DFT results

With DFT-LDA, we obtain for Ti2AlC MAX phase (P63/mmc) (at 15 GPa) a D(E) averaged from about 0.2 eV below to about 0.2 eV above E<sub>F</sub> of 0.331 states/eV per atom.

With DFT (PBE), we obtain for ordered Mg<sub>0.5</sub>Zn<sub>0.5</sub>Se (Cm) an electron effective mass m* of 0.15 m₀.

Calculations on ordered Nb<sub>0.5</sub>Ta<sub>0.5</sub>W (Cmm2) with PBEsol+SOC yield a D(E) averaged from about 0.2 eV below to about 0.2 eV above E<sub>F</sub> of 0.653 states/eV per atom and a Fermi velocity averaged over the Fermi surface of 5.816 10⁵ m/s.

Calculations on ordered Zr<sub>0.75</sub>Ti<sub>0.25</sub>N (Cmmm) with DFT (PBEsol) yield an e-ph coupling constant of 0.745 and an electron mean free path (EMFP) at room temperature of 4.538 nm.

With DFT-LDA, we obtain for TaMo<sub>3</sub> (Pm-3m) a D(E) averaged from about 0.2 eV below to about 0.2 eV above E<sub>F</sub> of 1.564 states/eV per atom and a Fermi velocity averaged over the Fermi surface of 3.410 10⁵ m/s.

With DFT (PBE), we obtain for SrMg<sub>2</sub>N<sub>2</sub> (P-3m1) an electron effective mass m* of 0.20 m₀.

With r2SCAN meta-GGA, we obtain for yttrium hexaboride (Pm-3m) (at 7.5 GPa) a D(E) averaged from about 0.2 eV below to about 0.2 eV above E<sub>F</sub> of 0.113 states/eV per atom.

With DFT (PBEsol), we obtain for B2 LuAg a volumetric mass density of 10.91 g/cc, a mean distance to the closest neighbouring atom of 3.035 Å, a lattice parameter a of 3.504 Å and an avg. NN distance at the Ag site (8 neighbors) of 3.035 Å. In the lab, LuAg (Pm-3m) shows a = 3.54 Å (CsCl type, 298 K).